First-principles data

With optB86b-vdW on r2SCAN geometries, we obtain for palladium diffusion via vacancies in W₂C (P3̄1m, No. 162) (on the W sublattice, in a pair with one W vacancy) (remark: the same calculation in r2SCAN missed its lab check) a diffusion activation energy at constant vacancy concentration of 2.67 eV.
With r2SCAN+rVV10, we obtain for polar orthorhombic (Pca21) ZrO2 with S on 1.56% of the anion sites (stress-free, Zr32O63S cell, uniform polarization reversal with oxygen crossing the cation planes, through Pbcm) (remark: this method missed its lab check; real films switch at far lower fields) a forward-switching intrinsic E_c, from the steepest gradient of the energy–polarization path of 12.4 MV/cm and an ideal coercive field from the steepest point of the switching energy profile, backward of 12.4 MV/cm.
Calculations on the first transition state in the aqueous oxidation of the Si-Si bond of SiH(OH)-SiH2 in the ring SiH(OH)(SiH2)5 (a cluster model of amorphous silicon) by H2O2 (3 further explicit waters, etchant at 1 mol/L, multistep oxidation; at this point: Si-O forms and 3 H transfers) with B3LYP-D4/C-PCM yield a length of the Si–Si bond to the leaving group of 2.379 Å, an imag. freq. (abs. value) of 610 cm⁻¹, an internuclear distance of the nascent Si–O bond of 1.906 Å and an angle between the forming bond and the leaving-group bond of 82 °.
With optB88-vdW//rev-vdW-DF2, we obtain for the reaction Ru(acac)2(CO)2* + O* → Ru(acac)2(CO)* + CO2* on Ru(0001) precovered with 7.5 O per nm² (1.59 nm² cell, acac: acetylacetonate) (remark: the same calculation in rev-vdW-DF2 missed its lab check on clean surfaces' barriers; only an estimate, as no saddle converged) a transition-state energy relative to the separately adsorbed reactants of 1.77 eV.
With LAK on r2SCAN geometries, we obtain for an O atom (bonded to 1 Ga and 3 Zn; 2.79 Å from the defect) at an O vacancy with one H 2.9 Å away (charge -1; as H on metal; the missing O was bonded to 4 Zn; the metals nearest to the vacant site are Zn at 1.1 Å, Zn at 1.6 Å, Zn at 2.2 Å, Zn at 3.2 Å and Zn at 3.3 Å) in amorphous oxide with a metal composition of In:Ga:Zn = 1:1:4 (remark: such values missed their lab check; a learned potential made the glass; metals trap two of the electrons, and in HSE06 such forms are almost never as stable as charge +1; includes a lasting rearrangement of the glass) a C_Q(¹⁷O) of -0.91 MHz.
With RPBE//r2SCAN+rVV10, we obtain for the ligand transfer F* + CCl4 → Cl* + CFCl3, which hands Cl to a top Ga atom (originally bonded to 3 F and 2 O) on fluorinated β-Ga2O3(010), with 11.6 F per nm² (1.37 nm² cell) (remark: not checked against measurements; the surface is metastable, as it has a lower form) a relative energy of the most stable bound configuration found, referenced to the separated reactants of 0.11 eV.
Calculations on an isolated slab with 12 metal-atom layers built from bulk ferroelectric Pca21 HfO₂ in the (011) orientation (polarized along c, with F⁻ adsorbates on the positive surface and fluorine substituted for oxygen on the negative, each at a coverage of 1 per 37 Å²) with r2SCAN on r2SCAN+rVV10 geometries (remark: not checked against measurements; the bare film is only metastable) yield a formation energy per surface charge pair from the bare film and HF, with H₂O as byproduct (negative values are favorable) of -4.751 eV.
Calculations on an O atom (neighbours Zn at 1.82 Å (which has 3 O), Zn at 1.98 Å (4 O), Zn at 2.03 Å (4 O), Zn at 2.03 Å (4 O); 3.03 Å from the defect) at an O vacancy (charge +2; the missing O was bonded to 5 Zn; nearest metals Zn at 2.3 Å, Zn at 2.3 Å, Zn at 2.4 Å, Zn at 2.6 Å and Zn at 2.7 Å) in a-GaZnO (Ga:Zn = 1:5) (broadened by 1 eV, energy scale aligned to the experimental peak of ZnO) with LAK with a full core hole on r2SCAN geometries (remark: not checked against measurements; a learned potential made the glass; includes a lasting rearrangement of the glass) yield an O K-edge absorption intensity at the top of peak 1 of 4 (as a cross section) of 0.96 Mb, an O K-edge absorption cross section at the 2nd of 4 peaks of 0.84 Mb, a peak absorption cross section σ_peak at the oxygen K edge (3rd peak out of 4) of 0.49 Mb and an O K-edge XAS peak cross-section (peak 4 of 4) of 0.54 Mb.
With DD-r2SCAN, we obtain for Sc on Si's site next to Sc on Si's site in 4H-SiC (P63mc) (on the quasi-cubic site of Si and the quasi-cubic site of Si, net spin 1 μB at charge -1 and 0 μB at charge -2) (remark: the pair isn't bound at some charges; such values missed their lab check) a reorganisation energy λ for q = -1, starting at the q = -2 equilibrium geometry of 0.35 eV, a HR factor, q = -1, starting at the q = -2 geometry of 5.5, an effective mode energy in charge state -1, one-dimensional -1/-2 configuration coordinate of 56 meV, a reorganisation energy λ for q = -2, starting at the q = -1 equilibrium geometry of 0.39 eV, a HR factor, q = -2, starting at the q = -1 geometry of 5.8 and an effective mode energy in charge state -2, one-dimensional -1/-2 configuration coordinate of 59 meV.
Calculations on the reaction O-SiHCl2* + H2O2 → O-SiCl2(OH)* + H2O (oxidant's insertion; following O-H* + SiHCl3 → O-SiHCl2* + HCl; the grafted Si is bonded to one O of the surface) on SiO₂(101) (α-cristobalite, 4.9 single silanols/nm²) (lateral cell size 1.63 nm²) with transition-state theory on RPBE//r2SCAN+rVV10 (remark: not checked against measurements; a lower path may exist) yield a log10 surface reaction rate constant (s⁻¹, from the adsorbed state, 300 °C) of 4.0 and a log10 surface reaction rate constant (s⁻¹, from the adsorbed state, 400 °C) of 5.2.
Calculations on the reaction GeH3C4H9(g) → GeH2C4H9* + H* (dissociative adsorption) at the two atoms of one dimer (bare Ge and bare Ge) on 2×1-reconstructed clean Ge(001) (lateral cell area of 2.56 nm²) with transition-state theory on HSE06-D3(BJ)//r2SCAN+rVV10 (remark: r2SCAN+rVV10 missed its lab check on barriers) yield a log10 k_ads→TS (k in s⁻¹) at 300 °C of 6.8, a log10 k_ads→TS (k in s⁻¹) at 400 °C of 7.6 and a log10 k_ads→TS (k in s⁻¹) at 500 °C of 8.2.
With rev-vdW-DF2 with HSE06 band edges, we obtain for a manganese interstitial in ZnMgSe₂ (P4̄m2, No. 115) (ordered structure, atoms exchanged with the bulk elements) (remark: a lower state may be missing; not checked against measurements) a formation energy for E_F in the middle of the band gap of 1.48 eV and a most stable charge state with the Fermi level at midgap of 2 e.
With a collision-limit estimate on PBE0-D3(BJ), we obtain for the gas-phase reaction Hf(vinyl)(OMe)3 → Hf(OMe)3 + vinyl (remark: not checked against measurements) an upper-limit estimate of log10(k_∞ / s⁻¹) at T = 200 °C of -18.4, an upper-limit estimate of log10(k_∞ / s⁻¹) at T = 300 °C of -11.8 and an upper-limit estimate of log10(k_∞ / s⁻¹) at T = 400 °C of -7.1.
Calculations on acetylacetone (enol) adsorbed on β-Si3N4(0001) with 6.0 Cl and 6.0 NH per nm² (associative (non-dissociative) adsorption at 0.67 nm⁻²) with r2SCAN+rVV10 yield a closest nonbonded contact between adsorbate C and surface Cl of 3.28 Å.
Calculations on Co diffusion along the coincidence interface of Rh(111) with β-Si₃N₄(0001) (25:3 coincidence cell, rotation angle 30°, Si₃N₄ strained by 2% and 2%) with RPBE (remark: the same calculation in r2SCAN missed its lab check; an idealized interface) yield an activation energy for diffusion along [1̄01] (including any defect formation energy) of 2.32 eV, an activation energy for diffusion along [12̄1] (including any defect formation energy) of 2.32 eV, a minimum activation energy over directions, referenced to bulk diffusion of -0.89 eV and an activation energy in the easiest direction minus the bulk value, plus the segregation energy of -1.12 eV.
Calculations on sodium diffusion via vacancies in TiRu (Pm3̄m, No. 221) (Ti sublattice, paired with V_Ti, rich limits at the elemental references or the onset of spontaneous vacancy formation, other compounds not considered) with RPBE on r2SCAN geometries (remark: the same calculation in r2SCAN missed its lab check; may not be converged with the cell's size; an upper bound; diffusion in real samples may be far faster) yield a diffusion activation energy at the equilibrium vacancy concentration under Ru-rich conditions of 4.61 eV and a diffusion activation energy at the equilibrium vacancy concentration under Ti-rich conditions of 6.09 eV.
With HSE06 on r2SCAN geometries, we obtain for Pd_Si at the extrinsic Frank partial in Si (Fd3̄m, No. 227) (Burgers vector 1/3⟨111⟩, line along ⟨110⟩, fault plane (111), core structure: 5/7 ring, with every atom fourfold, one defect per 15.4 Å of line) (remark: the same calculation in r2SCAN missed its lab check) a binding energy to the dislocation in charge state 0 (positive = attractive) of 1.84 eV.
Calculations on an O atom (bonded to 2 In and 2 Ga at 1.87 to 2.23 Å) in amorphous oxide with a metal composition of In:Ga:Zn = 2:3:1 (sample 6, generated by quenching, no defect introduced) with DFT-r2SCAN (remark: such values missed their lab check; a learned potential made the glass) yield a C_Q(¹⁷O) of 1.23 MHz and a η_Q of 0.89.
With r2SCAN+rVV10, we obtain for the band of the rock of NH2 bonded to Al (6 modes per cell) at the reacting site before the step N-H* + HfCl4 → N-HfCl3* + HCl on AlN(10-10), with one NH2 on each top Al and one H on each top N (0.9 nm² cell) a harmonic wavenumber of the lowest mode in the band of 730 cm⁻¹ and a harmonic vibrational frequency of the band's highest mode of 756 cm⁻¹.
Calculations on AlAs (F-43m) with C on 3.12% of the Al sites (6.8×10²⁰ cm⁻³) (periodic array of neutral dopants, at the undoped r2SCAN lattice, no spin-orbit coupling) with HSE06 on r2SCAN geometries (remark: not checked against measurements) yield a C share of the CB edge of 3.8 % and a conduction band edge spin splitting (minority minus majority) of 0.042 eV.
Calculations on the reaction W-O + HCl → W-Cl + H-O of one molecule with one W-O bond in amorphous-phase WO₃ (at one typical 1.81 Å bond of the attacked WO4 unit, leaving O shared by 2 W with a bond angle of 124°, product-state values) with r2SCAN+rVV10 (remark: a learned potential made the glass; its cells are open ones, with large voids; the attacked bond doesn't fully break) yield a W–O distance for the scissile bond (attacked to departing atom) of 2.06 Å, an internuclear distance r between the attacked tungsten and the chlorine of the attacking molecule of 2.32 Å, a Cl(molecule)–H(transferred) distance of 3.59 Å and a distance between the leaving O and the transferred H of 0.98 Å.
With DFT-HSE06, we obtain for the complex formed by a boron antisite on the nitrogen site and a vacancy on the nitrogen sublattice in hexagonal BN (at the measured lattice, charge 0, spin 1/2, about Cs symmetry, nucleus: B with 2 N at 1.43 to 1.46 Å, 3.56 Å from the atom with the most spin) (remark: in a test radical the isotropic part was over 25% off the all-electron value) a smallest-magnitude principal value of the ¹¹B hyperfine tensor of -5.09 MHz, an intermediate-magnitude principal value of the ¹¹B hyperfine tensor of -7.89 MHz, a largest-magnitude principal value of the ¹¹B hyperfine tensor of -9.19 MHz and a core-polarization correction to the ¹¹B Fermi-contact hyperfine coupling of -1.16 MHz.
Calculations on a Si atom (bonded to 4 O at 1.58 to 1.67 Å; 2.8 Å from the defect's centre; 1.8 Å into the amorphous SiO2 from the interface) at an N vacancy with added 2 H (charge +3; 0.3 Å into the amorphous SiO2 from the interface) in a stack of SiO₂/GaN(11̄00) stack with HSE06 ΔSCF (remark: atoms' shifts narrowly missed their lab check; one small model of the interface; atoms move off their sites; the passivant doesn't stay bonded at the defect; a lower structure may be missing; the frozen core made Si's shifts 12% too large in test molecules) yield a change in the same atom's Si 2p binding energy on introducing the defect of 1.74 eV.
Calculations on TiO₂ in the rutile structure with Al on 1 of the Ti sites and H on 1 of the interstitial sites in 8 formula units (coherent epitaxial (101) film on SnO₂, most stable of the arrangements tested, P1 structure, in the ideal rutile frame) with r2SCAN+rVV10 (remark: not checked against measurements; for one orientation of the dopants; the film keeps a shear from its dopants' order) yield a lattice parameter a of 4.810 Å, a b of 4.687 Å and a unit cell parameter c of 2.918 Å.